crystal, space group, case, method, remark, smallest-magnitude principal value of the ¹³C hyperfine tensor [MHz], principal ¹³C hyperfine coupling constant of intermediate magnitude [MHz], principal ¹³C hyperfine coupling constant of largest magnitude [MHz], core-polarization contribution to the ¹³C isotropic hyperfine coupling constant [MHz]
C, Fd-3m, "O on C's site next to O on C's site, charge +1, spin 1/2, about Cs symmetry, nucleus: C with 3 C at 1.47 to 1.49 Å, with the most spin", HSE06 hybrid DFT, -, 96.5, 96.7, 326, -91.7
β-gallium sesquioxide, -, "nearest-neighbor C_O–Sn_Ga pair, charge 0, spin 1/2, on the Ga site with 6 O at a mean 2.00 Å and the O site with 3 Ga at a mean 1.87 Å, about Cs symmetry, nucleus: C with 2 Ga at 1.87 Å and 1 Sn at 2.01 Å, part of the defect and with the most spin", HSE06 hybrid DFT, this charge is never the stable one, 13.1, 14.3, 226, -82.5
4H-carborundum, -, "nearest-neighbor Ti_Si–O_i pair, 4H polytype, charge -1, spin 1/2, on the quasi-cubic site of Si, about Cs symmetry, nucleus: C with 4 Si at 1.86 to 1.90 Å, 4.68 Å from the atom with the most spin, mean of 2 alike", HSE06 hybrid DFT, this charge is never the stable one; sensitive to the k-mesh, 21.6, 21.8, 24.4, -0.28
h-boron nitride, P63/mmc, "nearest-neighbor C_B–C_N pair, at the measured lattice, charge +1, spin 1/2, about C2v symmetry, nucleus: C with 2 N at 1.36 Å and 1 C at 1.43 Å, part of the defect, 1.43 Å from the atom with the most spin", HSE06 hybrid DFT, -, -23.3, -23.7, -26.9, 0.91
sapphire (aluminum(III) oxide), -, "nearest-neighbor C_Al–C_Al pair, charge +3, spin 1/2, about C1 symmetry, nucleus: C with 3 O at 1.26 to 1.31 Å, part of the defect, 2.83 Å from the atom with the most spin", HSE06 hybrid DFT, -, -0.96, -1.06, 1.40, -0.03